First-principles data

DFT (r2SCAN) run on FeB-type MnB (Pnma), +1.5% uniaxial strain along [010], other dimensions held finished: net spin moment = 1.0 μB per atom [lab value: unstrained MnB (Pnma): saturation moment per atom 0.96 μB]
DFT (r2SCAN) run on In4P2BiSb (Pmm2) finished: first-shell Bi bond distance (max.) = 2.857 Å